Task: estimate the r2SCAN+rVV10 result for SF6 on hydroxyl-covered wurtzite ZnO(0001), bridging OH density 5.6 nm⁻² (molecularly adsorbed at 0.92 per nm²) (remark: the slab has an unscreened polarization field).
Answer: shortest nonbonded distance from adsorbate F to surface Zn 2.89 Å and largest change in S-F bond length on adsorption 0.005 Å